Calculated properties

Formula; Symmetry; Functional; Result
Co2VSn; Fm-3m; DFT (r2SCAN); "Co 3d electron count per atom (filled states) 7.9; DOS-weighted average of E − EF over occupied Co 3d states -2.41 eV; V 3d electron count per atom (filled states) 4.0; DOS-weighted average of E − EF over occupied V 3d states -2.16 eV; Sn 5s electron count per atom (filled states) 1.3; DOS-weighted average of E − EF over occupied Sn 5s states -9.25 eV"
CoBaGe; P4/nmm; r²SCAN+rVV10; "Ba 5p electron count per atom (filled states) 6.0; DOS-weighted average of E − EF over occupied Ba 5p states -13.98 eV; Co 3d electron count per atom (filled states) 7.9; DOS-weighted average of E − EF over occupied Co 3d states -2.14 eV; Ge 4s electron count per atom (filled states) 1.6; DOS-weighted average of E − EF over occupied Ge 4s states -8.61 eV"
Si; P21/m; DFT (r2SCAN); "Si 3p electron count per atom (filled states) 2.8; mean energy of the filled silicon 3p states measured from the valence band edge -3.50 eV"
Sn2CoPuCe6; Fm-3m; DFT (r2SCAN); "Ce 5d electron count per atom (filled states) 2.4; DOS-weighted average of E − EF over occupied Ce 5d states -1.73 eV; Ce 4f electron count per atom (filled states) 1.1; DOS-weighted average of E − EF over occupied Ce 4f states -0.75 eV; Pu 6d electron count per atom (filled states) 2.1; DOS-weighted average of E − EF over occupied Pu 6d states -2.01 eV"
C7H4F2O2; P21/c; r²SCAN+rVV10; "F 2p electron count per atom (filled states) 5.3; mean energy of the filled fluorine 2p states measured from the valence band edge -5.75 eV"
Pt6NiTi; P4/mmm; DFT (r2SCAN); "Ti 3d electron count per atom (filled states) 2.8; DOS-weighted average of E − EF over occupied Ti 3d states -3.02 eV; Ni 3d electron count per atom (filled states) 8.7; DOS-weighted average of E − EF over occupied Ni 3d states -2.12 eV; Pt 5d electron count per atom (filled states) 8.9; DOS-weighted average of E − EF over occupied Pt 5d states -3.71 eV"
barium magnesium orthosilicate; P63; DFT (r2SCAN); "Ba 5p electron count per atom (filled states) 5.9; mean energy of the filled barium 5p states measured from the valence band edge -10.29 eV; Si 3p electron count per atom (filled states) 0.9; mean energy of the filled silicon 3p states measured from the valence band edge -3.29 eV; O 2p electron count per atom (filled states) 5.3; mean energy of the filled oxygen 2p states measured from the valence band edge -1.80 eV"
WCsOBr4; C2; r²SCAN+U+rVV10; "Br 4p electron count per atom (filled states) 5.4; mean energy of the filled bromine 4p states measured from the valence band edge -1.92 eV"
InAuTi2; Pmmn; DFT (r2SCAN); "In 5p electron count per atom (filled states) 2.8; DOS-weighted average of E − EF over occupied In 5p states -2.98 eV"
CrVB4; Immm; DFT (r2SCAN); "V 3d electron count per atom (filled states) 3.9; DOS-weighted average of E − EF over occupied V 3d states -3.06 eV; Cr 3d electron count per atom (filled states) 5.0; DOS-weighted average of E − EF over occupied Cr 3d states -2.93 eV; B 2p electron count per atom (filled states) 2.6; DOS-weighted average of E − EF over occupied B 2p states -6.00 eV"
Cd2AsBr; I-42d; r²SCAN+rVV10; "Br 4p electron count per atom (filled states) 5.7; mean energy of the filled bromine 4p states measured from the valence band edge -3.31 eV"
Rh4La4O11; Pm; DFT (r2SCAN); "La 5d electron count per atom (filled states) 1.2; mean energy of the filled lanthanum 5d states measured from the valence band edge -4.17 eV; La 4f electron count per atom (filled states) 0.2; mean energy of the filled lanthanum 4f states measured from the valence band edge -2.94 eV; Rh 4d electron count per atom (filled states) 7.4; mean energy of the filled rhodium 4d states measured from the valence band edge -2.58 eV"
Sn2GaSr8; C2/m; DFT (r2SCAN); "Ga 4s electron count per atom (filled states) 1.7; DOS-weighted average of E − EF over occupied Ga 4s states -5.72 eV; Ga 4p electron count per atom (filled states) 3.5; DOS-weighted average of E − EF over occupied Ga 4p states -1.03 eV; Sn 5s electron count per atom (filled states) 1.7; DOS-weighted average of E − EF over occupied Sn 5s states -7.09 eV"
Li2N2H12B2; P212121; r²SCAN+rVV10; "B 2p electron count per atom (filled states) 2.9; mean energy of the filled boron 2p states measured from the valence band edge -1.50 eV; N 2p electron count per atom (filled states) 3.9; mean energy of the filled nitrogen 2p states measured from the valence band edge -3.80 eV; H 1s electron count per atom (filled states) 0.8; mean energy of the filled hydrogen 1s states measured from the valence band edge -3.20 eV"
B2 CdTb; -; DFT (r2SCAN); "Tb 5d electron count per atom (filled states) 2.5; DOS-weighted average of E − EF over occupied Tb 5d states -1.64 eV; Cd 4d electron count per atom (filled states) 9.9; DOS-weighted average of E − EF over occupied Cd 4d states -8.95 eV"
Pt15MnMg4; P4/mmm; DFT (r2SCAN); "Mn 3d electron count per atom (filled states) 5.5; DOS-weighted average of E − EF over occupied Mn 3d states -2.91 eV; Pt 5d electron count per atom (filled states) 9.1; DOS-weighted average of E − EF over occupied Pt 5d states -3.37 eV"
Ac2PbSi2S8; Cc; r²SCAN+rVV10; "Si 3p electron count per atom (filled states) 2.2; S 3p electron count per atom (filled states) 4.6; mean energy of the filled sulfur 3p states measured from the valence band edge -2.06 eV"
Fe3Zn10; Fmm2; DFT (r2SCAN); "Fe 3d electron count per atom (filled states) 7.0; DOS-weighted average of E − EF over occupied Fe 3d states -2.47 eV; Zn 3d electron count per atom (filled states) 10; DOS-weighted average of E − EF over occupied Zn 3d states -7.60 eV"
BiCm3O3; C2/m; DFT (r2SCAN); "Bi 6s electron count per atom (filled states) 1.6; mean energy of the filled bismuth 6s states measured from the valence band edge -10.87 eV; Bi 6p electron count per atom (filled states) 3.8; mean energy of the filled bismuth 6p states measured from the valence band edge -2.24 eV; per-atom curium 6d orbital population (occupied states) 1.4; centroid of the occupied Cm 6d PDOS (VBM set to zero) -4.77 eV"
C6H16N2O7P2Zn; P-1; r²SCAN+rVV10; "N 2p electron count per atom (filled states) 3.3; mean energy of the filled nitrogen 2p states measured from the valence band edge -6.84 eV; H 1s electron count per atom (filled states) 0.6; mean energy of the filled hydrogen 1s states measured from the valence band edge -5.57 eV; Zn 3d electron count per atom (filled states) 9.9; mean energy of the filled zinc 3d states measured from the valence band edge -3.90 eV"
Ga6Cr2Zr3; Pmmn; DFT (r2SCAN); "Zr 4d electron count per atom (filled states) 3.1; DOS-weighted average of E − EF over occupied Zr 4d states -2.16 eV; Cr 3d electron count per atom (filled states) 5.0; DOS-weighted average of E − EF over occupied Cr 3d states -2.22 eV; Ga 4s electron count per atom (filled states) 1.1; DOS-weighted average of E − EF over occupied Ga 4s states -6.77 eV"
Al3CuLa3; C2/m; DFT (r2SCAN); "Al 3p electron count per atom (filled states) 2.2; DOS-weighted average of E − EF over occupied Al 3p states -1.85 eV"
potassium platinocyanide; Pccn; DFT (r2SCAN); "N 2p electron count per atom (filled states) 3.6; mean energy of the filled nitrogen 2p states measured from the valence band edge -3.26 eV"
Ir2SrGeAs; I4mm; DFT (r2SCAN); "Ir 5d electron count per atom (filled states) 8.1; DOS-weighted average of E − EF over occupied Ir 5d states -3.45 eV; Ge 4s electron count per atom (filled states) 1.6; DOS-weighted average of E − EF over occupied Ge 4s states -9.27 eV; Ge 4p electron count per atom (filled states) 3.0; DOS-weighted average of E − EF over occupied Ge 4p states -4.00 eV"